Simulation summary

When the complex formed by P at the Ge position and a vacancy on the Si sublattice in zincblende Si0.5Ge0.5 (an ordered alloy, charge -2, spin 1/2, about Cs symmetry, nucleus: Si with 4 Ge at 2.40 to 2.42 Å, 6.32 Å from the atom with the most spin, mean of 2 alike) is calculated with DFT-HSE06 (remark: the isotropic part lacks core polarization), the ²⁹Si HFC Axx (principal value of smallest magnitude) is -9.66 MHz, the ²⁹Si A-tensor principal component of second-largest magnitude is -9.99 MHz and the largest-magnitude principal value of the ²⁹Si hyperfine tensor is -16.9 MHz. When the Al (fcc) Σ67(972)[-111] STGB is calculated with DFT-PBEsol (remark: not checked against measurements), the work of separation, W_sep is 1.80 J m⁻². We ran ωB97M-V//ωB97X-D3(BJ) on the reaction SiOBr2(g) + e⁻ → SiBr2⁺(g) + O⁻(g) + e⁻ (remark: not checked against measurements) and found that its 0 K thermochemical limit for the reaction is 13.16 eV. We ran DFT-PBEsol on the 180° domain boundary on (31-40) in wurtzite ZnS (IDB* wall with one kink per 3.5 unit cells, moving by kink propagation, -4% biaxial strain in the basal plane) (remark: not checked against measurements) and found that its domain wall formation energy (DWE) is 232.4 mJ/m², its DW migration barrier (whole wall, one step) is 92.1 mJ/m² and its polarization change from one side of the DW to the other is 144.9 μC/cm². We ran r2SCAN-D4//ωB97X-D3(BJ) on gaseous Mg(NH2)(OiPr) (name: amido(isopropoxo)magnesium) (remark: not checked against measurements) and found that its IE_v is 8.06 eV, its adiabatic ionisation energy is 8.13 eV, its EA (adiabatic) is 0.49 eV and its E(neutral) − E(anion) at the anion's equilibrium geometry is 1.08 eV. When cyclo[C(CC)CCC(CH2)CHCH] adsorbed on Ru(10-15) is calculated with rev-vdW-DF2, the q_Bader(ads) is -1.61 e, the work function change upon adsorption at one adsorbate per 1.35 nm² is -0.36 eV and the highest harmonic vibrational frequency of the adsorbate is 3068 cm^-1. When the gas-phase ion-pair formation e⁻ + InMe(NEt2) → InMe⁻ + NEt2⁺ (rearranged) + e⁻ is calculated with ωB97M-V//ωB97X-D3(BJ) (remark: not checked against measurements), the 0 K thermochemical limit for the reaction is 6.01 eV. We ran DFT-HSE06 on P on O's site in α-quartz SiO2 (P3221) (remark: not checked against measurements) and found that its free-to-bound emission linewidth at 300 K (hole capture in charge state -1) is 0.75 eV. When V_OH defect (one H inside an O vacancy) in a-In-Ga-Sn-O with In:Ga:Sn = 4:1:1 (charge state +1, H bonded to two In atoms (1.83 and 1.95 Å), closest O 2.42 Å away from H) is calculated with DFT-r2SCAN (remark: a learned potential made the glass; this method's wavenumbers just missed their lab check), the maximum harmonic vibrational wavenumber of H is 1612 cm^-1 and the QTAIM charge of H is -0.44 e. When atomic N adlayer on Ni/Si-terminated NiSi(111) (slab area 1.16 × 10⁻¹⁴ cm² per cell) is calculated with r2SCAN+rVV10//rev-vdW-DF2 (remark: not checked against measurements; the surface itself rearranges; at best metastable in rev-vdW-DF2; lies above a mixture of thinner and denser layers in rev-vdW-DF2; may be far too high, as forms that rebuild the surface were set aside), the E_form per adsorbate (mean, 13.0 nm⁻², N2(g) reference) is -0.64 eV. When an F atom (bonded to Si, and to Al of the surface; F-Si 1.74 Å, F-surface Al 1.84 Å) of intact adsorbed SiF4 on bare α-Al2O3(0001) (coverage 0.73 per nm²) is calculated with PBEsol ΔSCF on r2SCAN+rVV10 geometries (remark: its lab check passed, but had no case like this; partly dissociated, with a bond stretched by over 18%; a bond of the surface opens), the F 1s core ionization energy (relative to the vacuum level of the surface with no adsorbate, calibrated using one experimental peak) is 692.66 eV. When tungsten on the indium site with added hydrogen near the interface of a-HfO2 on a-In3GaZn2O8 (in the amorphous In3GaZn2O8, 6.6 Å away from interface 1) is calculated with DFT-r2SCAN (remark: one site in one model; shallow levels aren't counted), the most stable charge state over the full EF range of the a-In3GaZn2O8 bandgap is 4 e. When gaseous IrCp(N2)⁺ (doublet, cation of: (cyclopentadienyl)(dinitrogen)iridium) is calculated with ωB97X-D3(BJ), the length of the shortest bond between central Ir and ligand C is 2.124 Å, the center-to-ligand d_max(Ir–C) is 2.217 Å, the central atom–ligand distance d(Ir–N) is 2.018 Å and the ∠(Cp_cent–Ir–N) is 138 deg. When the reaction [C3H7O]* + HfCp(NMe2)3 → NMe2* + [C3H7O]Hf(C5H5)(NMe2)2 (HfCp(NMe2)3 = (cyclopentadienyl)tris(dimethylamido)hafnium) at a full inhibitor layer of isopropanol (bound by iPrOH + OH* → C3H7O* + H2O; 5.0 per nm²), less one molecule per cell, on amorphous HfO2 with 6.7 OH per nm² (1.19 nm² cell) is calculated with r2SCAN+rVV10 (remark: not checked against measurements; from a constrained structure, not a true saddle; one patch of a glass that a learned potential made), the apparent barrier (transition state vs. separated reactants) is 3.42 eV and the reaction barrier from the adsorbed state is 4.11 eV. When interstitial H near the a-ZrO2/a-Al2O3 interface (amorphous Al2O3 layer, 0.6 Å away from interface 1, bonded to 1 oxygen when the charge is +1 and to 2 zirconium when it is -1, Fermi level at the top of the valence band of amorphous ZrO2, with respect to H2 molecules) is calculated with DFT-HSE06 (remark: one site in one model; not checked against measurements), the formation energy of the +1 charge state is -2.89 eV, the formation energy of the 0 charge state is 2.49 eV and the formation energy of the -1 charge state is 4.63 eV. We ran DFT-PBEsol on V_Nb-V_Si divacancy in niobium silicide (NbSi2) (P6222, hexagonal) (remark: not checked against measurements) and found that its association energy for Si vacancy and Nb vacancy (energy cost of separating the pair) is 0.20 eV. When a MoS2 monolayer on a polar CuInP2Se6 monolayer (2×2/1×1 stack, matching strain applied to the polar layer, its Cu-free side facing MoS2 and its polarization P pointing away) is calculated with HSE06 on r2SCAN+rVV10 geometries (remark: not checked against measurements), the calculated electronic band gap is 2.1 eV. When gaseous LuEt3 is calculated with PBE0-D3(BJ), the magnitude of the dipole moment is 2.59 D, the HOMO eigenvalue is -5.78 eV, the calculated HOMO-LUMO energy gap is 4.93 eV, the zero-point vibrational energy is 489.2 kJ/mol, the molar entropy under standard conditions of pressure, 298 K is 473 J/(mol K) and the harmonic wavenumber of the strongest infrared band is 2628 cm^-1. When one Rh atom on free-standing monolayer 1H-MoS2 with O in place of one S of the upper face (at the transition state for passing through) is calculated with r2SCAN+rVV10, the sheet distortion energy (E_dist) is 6.98 eV. We ran PBEsol on r2SCAN geometries on Bi-for-Ta substitution in amorphous Ta2N (averaged over the different sites) (remark: not checked against measurements; a learned potential made the glass) and found that its ΔE_sub, reference: bulk Bi, bulk Ta is 3.22 eV. We ran r2SCAN+rVV10//rev-vdW-DF2 on C2(ads) → 2 C(ads) on Rh(211) (remark: not checked against measurements; the slab's lower magnetic state isn't used) and found that its reaction energy for separately adsorbed reactants and products is -0.72 eV. When Br atom transfer from adsorbed Al(C2H5)Br2 to the Al-terminated Al3Ta(110) surface, leaving Al(C2H5)Br* is calculated with harmonic transition-state theory on rev-vdW-DF2 (remark: this method missed its lab check on barriers; no saddle was found on the path), the decadic logarithm of the forward rate coefficient in s⁻¹ at 200 °C is 9.6, the decadic logarithm of the forward rate coefficient in s⁻¹ at 300 °C is 10.4, the decadic logarithm of the forward rate coefficient in s⁻¹ at 400 °C is 10.9 and the log10 of the reactive uptake coefficient per gas-surface collision at T = 300 °C is 0.0. We ran optB88-vdW//rev-vdW-DF2 on the reaction 1/2 [CoCl2]2(g) + 8 SiH2Cl2(g) → CoSi2(s) + 6 SiHCl3(g) + 5 H2(g) (remark: this method missed its lab check, putting depositions too far uphill) and found that its reaction energy (electronic) is -3.82 eV, its free energy change of the reaction at 200 °C, 1 bar of each gas is -4.64 eV, its free energy change of the reaction at 300 °C, 1 bar of each gas is -4.77 eV and its free energy change of the reaction at 400 °C, 1 bar of each gas is -4.91 eV. We ran PBEsol on r2SCAN+rVV10 geometries on TiO2:Al,Ta (rutile, 1 Al_Ti + 1 Ta_Ti in 8 f.u.) (pseudomorphic (110) film on RuO2, lowest-energy arrangement identified, monoclinic Cm, parent rutile axes, a ≤ b) (remark: not checked against measurements; for one orientation of the dopants) and found that its avg. Ta Born effective charge (BEC, aa component) is 7.18 e, its ⟨Z*bb⟩ of Ta is 7.18 e, its mean Z*cc(Ta) is 8.37 e, its avg. O Born effective charge (BEC, aa component) is -2.91 e, its ⟨Z*bb⟩ of O is -2.91 e and its mean Z*cc(O) is -3.28 e. We ran rev-vdW-DF2//r2SCAN+rVV10 on an inhibitor layer of butanoic acid (bound by nPrCOOH → C4H7O2* + ½ H2) on clean (100)-oriented TiN surface (1.78 nm² of surface per supercell) (remark: r2SCAN+rVV10 missed its lab check on layers' densities and losses; its electronic state is in doubt) and found that its saturation coverage θ_sat (filled until no sites remain or further molecules gain over 1.6 eV less than the first) is 5.6 molecules per nm². When the reaction SiH3* → SiH2* + H* (decomposition of an adsorbed fragment; the group's H moves to a surface Ge atom that is bonded to its site, and its Si atom bonds to a surface Ge atom that is bonded to its site) at neighbouring atoms of two dimers in one row (Ge-SiH3 and Ge-H) on clean Ge(001)-(2×1) apart from the reaction site (slab model with a 2.56 nm² lateral cell) is calculated with r2SCAN+rVV10 (remark: this method missed its lab check on barriers; a state with two lone dangling bonds may have a lower, spin-polarized form), the reaction barrier is 0.60 eV and the activation energy of the reverse reaction is 0.53 eV. When the reaction N-H* + Ge2H6 → N-GeH3* + GeH4 on amorphous Si3N4 with 4.3 NH2 and 4.3 NH per nm² (1.16 nm² cell) is calculated with r2SCAN+rVV10 (remark: not checked against measurements; its edge-sharing tetrahedra may be unusually reactive; one patch of a glass that a learned potential made; the slab has a lower form), the reaction energy to the adsorbed products, relative to the separated reactants is -0.19 eV, the reaction energy from the separated reactants to the separated products is 0.11 eV and the reaction energy for desorption of the gaseous product is 0.30 eV. We ran DD-PBE0 on HSE06 geometries on a vacancy on the Mg sublattice in magnesium oxide (MgO) (charge +1, spin 3/2, about C2v symmetry, nucleus: O with 5 Mg at 2.12 to 2.23 Å, 2.97 Å from the atom with the most spin) (remark: HSE06, which gave the structure, may spread the hole too far) and found that its ¹⁷O hyperfine coupling (Axx + Ayy + Azz)/3 is -17.2 MHz, its ¹⁷O anisotropic HFCC A_aniso (A∥ = A_iso + 2A_aniso) is -39.6 MHz, its e²qQ/h for ¹⁷O is -15.1 MHz and its Voronoi spin population of the atom is 0.808 electrons. We ran ωB97M-V//ωB97X-D3(BJ) on the gas-phase dissociation Al(OEt)2⁺ (rearranged) → Al(OEt) + OEt⁺ (rearranged) (remark: not checked against measurements) and found that its energy of dissociation at 0 K is 2.23 eV. When the reaction NH3* + I* → NH2* + HI* on Al/Ir-terminated IrAl(110) is calculated with rev-vdW-DF2 (remark: not checked against measurements), the reaction energy for separately adsorbed reactants and products is 1.59 eV. We ran ωB97M-V//ωB97X-D3(BJ) on the gas-phase dissociative ionization e⁻ + NiCp → Ni⁺ + Cp + 2 e⁻ (remark: not checked against measurements; unsure, as CCSD(T) disagrees) and found that its 0 K thermochemical limit for the reaction is 10.43 eV. We ran r2SCAN+rVV10 on CO adsorbed on the clean, buckled-dimer Si(100)-p(2×2) surface (coverage 0.85 × 10¹⁴ cm⁻², molecular state) and found that its deformation energy of the surface is 0.13 eV, its adsorbate deformation energy is 0.01 eV, its interaction energy of the deformed adsorbate and surface is -1.20 eV, its Ec^nl contribution to E_ads is -0.11 eV, its change in vibrational zero-point energy (ZPE) due to adsorption is 0.07 eV and its highest harmonic wavenumber of the adsorbate is 2087 cm^-1.